Relaxed structures from a DFT study of these cases:
- bis(cyclopentadienyl)dihydridomolybdenum adsorbed on a full inhibitor layer of acetic acid (bound by AcOH → C2H3O* + O* + ½ H2; 3.9 per nm²) on bare Mo(110)
- the reaction MoCp2H2 → MoH(C5H5)2* + H* (MoCp2H2 = bis(cyclopentadienyl)dihydridomolybdenum) at a full inhibitor layer of acetic acid (bound by AcOH → C2H3O* + O* + ½ H2; 3.9 per nm²) on bare Mo(110)
- bis(cyclopentadienyl)dihydridomolybdenum adsorbed on a full inhibitor layer of acetic acid (bound by AcOH → C2H3O* + O* + ½ H2; 3.9 per nm²), less one molecule per cell, on bare Mo(110)
- the reaction [O]* + MoCp2H2 → H* + [O]MoH(C5H5)2 (MoCp2H2 = bis(cyclopentadienyl)dihydridomolybdenum) at a full inhibitor layer of acetic acid (bound by AcOH → C2H3O* + O* + ½ H2; 3.9 per nm²), less one molecule per cell, on bare Mo(110)
- the reaction MoCp2H2 → MoH(C5H5)2* + H* (MoCp2H2 = bis(cyclopentadienyl)dihydridomolybdenum) at a full inhibitor layer of acetic acid (bound by AcOH → C2H3O* + O* + ½ H2; 3.9 per nm²), less one molecule per cell, on bare Mo(110)
- the reaction MoCp2H2 → C10H11Mo* + H* (by C-H scission; MoCp2H2 = bis(cyclopentadienyl)dihydridomolybdenum) at a full inhibitor layer of acetic acid (bound by AcOH → C2H3O* + O* + ½ H2; 3.9 per nm²), less one molecule per cell, on bare Mo(110)

They can include metastable forms and reference structures, such as a clean host or a free molecule. Learned potentials proposed many of the starting structures, and made any amorphous part.

A slab (C22H30Mo89O12), relaxed in r2SCAN+rVV10 with the first 44 atoms held:
153
Lattice="12.9631 0 0 -6.1003 11.8623 0 0 0 27.5" pbc="T T F"
Mo 6.482 0 6
Mo 9.15 0.539 6
Mo 11.819 1.078 6
Mo 1.525 1.618 6
Mo 4.194 2.157 6
Mo 6.863 2.696 6
Mo 9.532 3.235 6
Mo -0.762 3.774 6
Mo 1.906 4.314 6
Mo 4.575 4.853 6
Mo 7.244 5.392 6
Mo -3.05 5.931 6
Mo -0.381 6.47 6
Mo 2.288 7.01 6
Mo 4.957 7.549 6
Mo 7.625 8.088 6
Mo -2.669 8.627 6
Mo 0 9.166 6
Mo 2.669 9.706 6
Mo 5.338 10.245 6
Mo -4.957 10.784 6
Mo -2.288 11.323 6
Mo 0 0 8.223
Mo 2.669 0.539 8.223
Mo 5.338 1.078 8.223
Mo 8.007 1.618 8.223
Mo 10.676 2.157 8.223
Mo 0.381 2.696 8.223
Mo 3.05 3.235 8.223
Mo 5.719 3.774 8.223
Mo 8.388 4.314 8.223
Mo -1.906 4.853 8.223
Mo 0.763 5.392 8.223
Mo 3.431 5.931 8.223
Mo 6.1 6.47 8.223
Mo 8.769 7.01 8.223
Mo -1.525 7.549 8.223
Mo 1.144 8.088 8.223
Mo 3.813 8.627 8.223
Mo 6.482 9.166 8.223
Mo -3.813 9.706 8.223
Mo -1.144 10.245 8.223
Mo 1.525 10.784 8.223
Mo 4.194 11.323 8.223
Mo 1.887 4.325 10.422
Mo 4.6 4.847 10.428
Mo 9.897 5.929 10.439
Mo 2.321 7.001 10.423
Mo 0.025 9.158 10.385
Mo 0.38 11.837 10.436
Mo 9.145 0.562 10.479
Mo 11.828 1.08 10.469
Mo 1.534 1.628 10.452
Mo 4.187 2.166 10.464
Mo 6.854 2.707 10.456
Mo 9.517 3.251 10.51
Mo -0.766 3.765 10.457
Mo 7.262 5.414 10.46
Mo -0.385 6.482 10.459
Mo 4.984 7.555 10.501
Mo 7.627 8.105 10.463
Mo -2.65 8.651 10.508
Mo 2.689 9.716 10.454
Mo 5.33 10.264 10.46
Mo -4.918 10.797 10.47
Mo -2.288 11.343 10.503
Mo 0.012 0.14 12.563
Mo 3.069 3.284 12.578
Mo 5.738 3.813 12.617
Mo 0.782 5.429 12.55
Mo 3.384 5.915 12.645
Mo -1.524 7.585 12.621
Mo 1.21 8.085 12.609
Mo 3.883 8.648 12.628
Mo 1.468 10.73 12.634
Mo 5.388 1.11 12.669
Mo 7.96 1.567 12.696
Mo 10.683 2.197 12.684
Mo 0.27 2.808 12.72
Mo 8.433 4.238 12.676
Mo -1.833 4.95 12.669
Mo 6.045 6.441 12.673
Mo 8.823 7.09 12.73
Mo 6.577 9.272 12.69
Mo -3.923 9.816 12.747
Mo 2.688 0.638 12.752
Mo -1.101 10.28 12.751
Mo 4.216 11.295 12.752
O 8.71 0.007 13.843
O 1.84 6.561 13.843
O 4.499 7.087 13.816
O 9.113 2.729 13.896
O -0.272 4.373 13.906
O 4.97 9.782 13.877
C 4.582 2.458 14.134
O 9.487 5.485 14.137
O 7.162 7.617 14.104
O -0.365 8.63 14.119
O 11.512 0.591 14.187
C -2.474 6.467 14.221
C 0.669 9.559 14.248
C -0.475 1.558 14.253
O 3.23 2.132 14.307
C 8.123 8.619 14.3
C -2.075 11.23 14.333
O -3.45 11.141 14.363
H 5.921 3.989 14.94
C 5.135 3.274 15.274
C 0.042 1.753 15.646
C -2.038 6.668 15.642
H 0.858 2.476 15.662
C 1.196 9.585 15.65
H 2.013 10.299 15.742
C -1.569 11.611 15.694
H -0.506 11.834 15.69
H 7.335 1.189 15.788
H 4.346 3.861 15.752
H -1.562 7.637 15.773
C 8.322 8.841 15.77
H -1.306 5.895 15.899
H 1.566 8.584 15.899
H 0.411 0.798 16.037
H 5.642 2.651 16.021
H 10.327 3.458 16.006
H 7.874 4.527 16.046
H -3.701 9.346 15.977
H 3.968 0.601 16.086
H 9.973 0.963 16.074
H 7.506 9.465 16.15
H -0.759 2.109 16.303
H -2.884 6.566 16.323
H 8.287 7.885 16.299
H 0.417 9.844 16.372
H -1.743 10.766 16.373
C 7.839 0.944 16.711
C 9.254 0.83 16.867
C 9.835 3.84 16.886
C 8.517 4.397 16.9
C 7.245 0.62 17.959
C 9.532 0.456 18.219
H 6.189 0.619 18.177
Mo 8.569 2.525 18.176
C 10.379 3.927 18.208
C 8.26 4.829 18.232
H -1.601 3.615 18.525
H 10.5 0.256 18.648
H 6.977 2.875 18.601
H 7.347 5.281 18.583
C 8.279 0.327 18.884
C 9.397 4.541 19.028
H 8.139 0.066 19.919
H 8.558 2.475 19.859
H 9.49 4.734 20.084
